With HSE12+SOC, we obtain for the (101) face of tetragonal InBi (P4/nmm, no. 129) (film thickness 10.4 Å) (remark: doubtful: it includes the strain energy of another functional's geometry) a surface energy of 0.30 J/m².
Calculations on the (010) face of monoclinic SrTa2O6 (C2/m, no. 12) (film thickness 3.9 Å) with r2SCAN yield an electron affinity of 3.44 eV.
With GAM, we obtain for the (010) face of orthorhombic CoPt3Ni2 (Cmmm, no. 65) (film thickness 11.4 Å) a work function of 4.98 eV.
Calculations on lithium on the magnesium site (Li_Mg) (site 1 of 2) in tetragonal Mg2ZrFeRh4 (P4/mmm, no. 123) (on 1 of 8 sublattice sites) with PBEsol+DMFT yield a largest lasting moment of a d shell in the paramagnet of 2.966 μB and a largest instantaneous moment of a d shell of 3.094 μB.
With HSE06, we obtain for the (110) surface of Ca3Co4Ga2 (C2/m) (7.6 Å film) a work function of 3.22 eV.
Calculations on Ti2Ta2Co4Al5Ni3 (Cm) with PBEsol yield a density of states within about 0.4 eV of the Fermi level of 0.782 states/eV per atom.
With HSE06, we obtain for lithium on the aluminum site (Li_Al) in tetragonal Pt2CuAl (P4/mmm, no. 123) (doped with 12.5% lithium) a density of states within about 0.4 eV of the Fermi level of 0.182 states/eV per atom.
With PBEsol, we obtain for trigonal CoAg (P-3m1, no. 164) a longitudinal speed of sound in a polycrystal of 4.771 km/s, a transverse speed of sound in a polycrystal of 2.350 km/s and an elastic Debye temperature of 328.3 K.